DFT results

## C11H16O2S5 in P21
r2SCAN+rVV10 results
C–H nearest-neighbor distance: 1.09 Å
nearest-neighbour C–C distance: 1.35 Å
C–O nearest-neighbor distance: 1.42 Å
C–S nearest-neighbor distance: 1.66 Å

## Li₄Ba₃Sn₈ in C2/m
DFT-r2SCAN results
Li–Sn nearest-neighbor distance: 2.78 Å
nearest-neighbour Sn–Sn distance: 2.90 Å
Ba–Sn nearest-neighbor distance: 3.58 Å

## Li₃Sr₂MoO₆ in C2/m
r2SCAN+U results
Li–O nearest-neighbor distance: 1.95 Å
Mo–O nearest-neighbor distance: 1.98 Å
Sr–O nearest-neighbor distance: 2.46 Å

## CrMnIr2 in Pmm2
DFT-r2SCAN results
Cr–Ir nearest-neighbor distance: 2.65 Å
Mn–Ir nearest-neighbor distance: 2.66 Å

## Y₃Mg₃AuZn₂ in P6̄2m
DFT-r2SCAN results
Mg–Au nearest-neighbor distance: 2.78 Å
Mg–Zn nearest-neighbor distance: 2.89 Å
Y–Zn nearest-neighbor distance: 3.09 Å

## Ag2CO2Br2 in C2/m
r2SCAN+rVV10 results
C–O nearest-neighbor distance: 1.16 Å
Ag–Br nearest-neighbor distance: 2.70 Å

## C₁₅H₁₃Cl₃N₃NdO in P1̄
r2SCAN+rVV10 results
H–O nearest-neighbor distance: 0.98 Å
H–C nearest-neighbor distance: 1.08 Å
N–C nearest-neighbor distance: 1.34 Å
H–Cl nearest-neighbor distance: 2.18 Å
Nd–O nearest-neighbor distance: 2.52 Å

## GaZrF₅ in P2₁/c
DFT-r2SCAN results
Zr–F nearest-neighbor distance: 2.04 Å
Ga–F nearest-neighbor distance: 2.16 Å

## rhodium monoxide in P4₂/mmc
DFT-r2SCAN results
Rh–O nearest-neighbor distance: 2.02 Å

## K3NiBrF6 in P4/mbm
r2SCAN+U results
Ni–F nearest-neighbor distance: 1.78 Å
K–F nearest-neighbor distance: 2.79 Å
K–Br nearest-neighbor distance: 3.01 Å

## Sc₂NbZn₆ in P6/mmm
DFT-r2SCAN results
nearest-neighbour Zn–Zn distance: 2.44 Å
Nb–Zn nearest-neighbor distance: 2.89 Å
Sc–Zn nearest-neighbor distance: 2.92 Å

## ordered Ba₁.₅Sr₀.₅GeO₄ in P3̄m1
DFT-r2SCAN results
Ge–O nearest-neighbor distance: 1.73 Å
Ba–O nearest-neighbor distance: 2.39 Å
Sr–O nearest-neighbor distance: 2.40 Å

## CaNi₄Ga₂ in P4₂/mnm
DFT-r2SCAN results
Ni–Ga nearest-neighbor distance: 2.39 Å
Ca–Ga nearest-neighbor distance: 2.82 Å

## CH₆N₆O₅ in P1̄
r2SCAN+rVV10 results
H–N nearest-neighbor distance: 1.01 Å
O–N nearest-neighbor distance: 1.24 Å
C–N nearest-neighbor distance: 1.33 Å
nearest-neighbour N–N distance: 1.34 Å

## MgIn₆Sn₂ in P3̄m1
DFT-r2SCAN results
In–Sn nearest-neighbor distance: 3.04 Å
Mg–In nearest-neighbor distance: 3.23 Å

## Ag₆AtCl₅ in C2/m
DFT-r2SCAN results
Ag–Cl nearest-neighbor distance: 2.67 Å
Ag–At nearest-neighbor distance: 3.00 Å

## Mg₃Ni₂Ge₃ in Cmcm
DFT-r2SCAN results
Ni–Ge nearest-neighbor distance: 2.33 Å
Mg–Ge nearest-neighbor distance: 2.79 Å
Mg–Ni nearest-neighbor distance: 2.79 Å

## PdZn3 in Pmmn
DFT-r2SCAN results
nearest-neighbour Zn–Zn distance: 2.62 Å
Pd–Zn nearest-neighbor distance: 2.64 Å

## LaMg₃Pd₂ in P6/mmm
DFT-r2SCAN results
Mg–Pd nearest-neighbor distance: 2.74 Å
La–Pd nearest-neighbor distance: 3.16 Å

## MgNbRuAl in F4̄3m
DFT-r2SCAN results
Mg–Al nearest-neighbor distance: 2.72 Å
Mg–Nb nearest-neighbor distance: 2.72 Å
Nb–Ru nearest-neighbor distance: 2.72 Å

## NaLi3TiSe4 in P-43m
r2SCAN+rVV10 results
Ti–Se nearest-neighbor distance: 2.37 Å
Li–Se nearest-neighbor distance: 2.57 Å
Na–Se nearest-neighbor distance: 2.93 Å

## Ta₃H₂ in C2/m
DFT-r2SCAN results
Ta–H nearest-neighbor distance: 1.92 Å

## ZnIn₂CrO₆ in P1
r2SCAN+U results
Cr–O nearest-neighbor distance: 1.81 Å
Zn–O nearest-neighbor distance: 1.97 Å
In–O nearest-neighbor distance: 2.10 Å

## PSeAt in P2₁/c
r2SCAN+rVV10 results
P–Se nearest-neighbor distance: 2.29 Å
P–At nearest-neighbor distance: 2.65 Å

## Ta4Nb2Sn3C3 in C2/c
DFT-r2SCAN results
Ta–C nearest-neighbor distance: 2.18 Å
Nb–C nearest-neighbor distance: 2.22 Å
Nb–Sn nearest-neighbor distance: 2.95 Å

## Cd(NO₃)₂·4H₂O in Fdd2
r2SCAN+rVV10 results
H–O nearest-neighbor distance: 0.97 Å
N–O nearest-neighbor distance: 1.23 Å
Cd–O nearest-neighbor distance: 2.27 Å

## ordered LaGe₀.₅Si₀.₅ in Pmc2₁
DFT-r2SCAN results
Ge–Si nearest-neighbor distance: 2.59 Å
La–Ge nearest-neighbor distance: 3.17 Å
La–Si nearest-neighbor distance: 3.17 Å

## SrRh₄Bi₁₂ in Im3̄
r2SCAN+rVV10 results
Rh–Bi nearest-neighbor distance: 2.72 Å
Sr–Bi nearest-neighbor distance: 3.63 Å

## LaTcRhSi2 in I-4m2
DFT-r2SCAN results
Rh–Si nearest-neighbor distance: 2.40 Å
Tc–Si nearest-neighbor distance: 2.40 Å
La–Tc nearest-neighbor distance: 3.28 Å

## PdV₃S₆ in P1̄
DFT-r2SCAN results
V–S nearest-neighbor distance: 2.28 Å
Pd–S nearest-neighbor distance: 2.42 Å

## ordered In₀.₄Ga₀.₆ in R3̄m
DFT-r2SCAN results
nearest-neighbour Ga–Ga distance: 2.78 Å
nearest-neighbour In–In distance: 3.06 Å
In–Ga nearest-neighbor distance: 3.08 Å

## SrSiAs₂ in I4̄2d
r2SCAN+rVV10 results
Si–As nearest-neighbor distance: 2.34 Å
Sr–As nearest-neighbor distance: 3.13 Å